Task: estimate the rev-vdW-DF2 result for a neutral F interstitial in Ge8S3SeTe4 (space group P1) (32-atom cell, from the pure elements) (remark: doubtful: it includes the strain energy of another functional's geometry).
Answer: ΔE_f -2.11 eV

Q: What does r2SCAN give for triclinic AsGa₂Sb (space group P1, triclinic)?
A: The lattice parameter a is 4.179 Å, the cell parameter along the b axis is 4.180 Å and the unit cell dimension c is 27.41 Å.

Task: estimate the Hartree-Fock result for substitutional Cl on the O site in tetragonal LaO₄V (space group I4₁/a, tetragonal) (12.5% Cl doping).
Answer: total spin moment per cell 1 μ_B and largest atomic spin magnetic moment 0.859 μ_B

Task: estimate the rVV10 result for a neutral Zr-on-Hf antisite in Hf2ZrSn2Se10 (space group P-1) (30-atom cell).
Answer: average displacement of first-nearest-neighbor atoms away from the defect site 0.018 Å and largest host-atom relaxation distance 0.026 Å

Q: What does HSE06 give for Ti substituting for Nb in NbV2 (space group Fd-3m) (1 in 8) (remark: doubtful: it includes the strain energy of another functional's geometry)?
A: The energy of substitution is 0.61 eV.

Task: estimate the PBEsol result for triclinic Co₃NiPd₂Sn₈ (space group P1, triclinic).
Answer: longitudinal sound velocity v_l (polycrystalline) 4.551 km s⁻¹, polycrystalline transverse sound velocity 2.385 km s⁻¹ and Θ_D (elastic) 301.7 K

Task: estimate the PBEsol result for a (110) slab of tetragonal Au₂BaCa (space group P4/mmm, tetragonal) (d_slab = 5.3 Å).
Answer: density of electronic states g(E) within roughly 0.2 eV on either side of the Fermi level 0.683 states/eV per atom

Task: estimate the HSE06 result for monoclinic C₅Mo₃NTa₃ (space group P2, monoclinic).
Answer: theoretical energy gap 0.00 eV

Task: estimate the PBEsol result for a neutral In vacancy (site 3 of 5) in In5Al2Sb7 (space group P1) (42-atom cell) (remark: doubtful: the moment doesn't fit the electron count, so bands are partly filled on this k-mesh).
Answer: total spin moment per cell 0.741 μ_B and largest atomic spin magnetic moment 0.072 μ_B

Q: What does r2SCAN give for substitutional Pd on the Ag site in orthorhombic Ag₂O₃ (space group Fdd2, orthorhombic) (1 out of 12)?
A: The total spin moment per cell is 1 μ_B and the largest atomic spin magnetic moment is 0.482 μ_B.

Task: estimate the r2SCAN result for orthorhombic Au₃Bi₂Sn (space group Fmmm, orthorhombic).
Answer: incompressibility 77 GPa

Task: estimate the HSE06 result for a neutral N vacancy in tetragonal CHf₄N₄Ti (space group I4/m, tetragonal) (30-atom host supercell).
Answer: density of electronic states g(E) within roughly 0.4 eV on either side of the Fermi level 0.279 states/eV per atom

Q: What does r2SCAN give for a neutral Mg-on-Rh antisite (next to 2 In and 6 Mg) in Mg2Rh3In (space group Cmmm) (54-atom cell, from the pure elements) (remark: doubtful)?
A: The ΔE_f is 0.24 eV.

Q: What does PBEsol give for a neutral Rb vacancy (10-fold site) in tetragonal AuO₂PoRb₅ (space group P4/mmm, tetragonal) (36-atom host supercell)?
A: The total spin moment per cell is 1 μ_B and the largest atomic spin magnetic moment is 0.105 μ_B.

Task: estimate the BEEF-vdW result for the (001) surface of Au4Cu2Zn3 (space group C2/m) (11.8 Å film).
Answer: electron work function 4.76 eV

Q: What does HSE06 give for a (110) slab of tetragonal AlAu (space group I4/mcm, tetragonal) (d_slab = 12.3 Å)?
A: The theoretical energy gap is 0.00 eV.
As measured, bulk AlAu (phase not stated) has a band gap of 0 eV (metallic, no gap).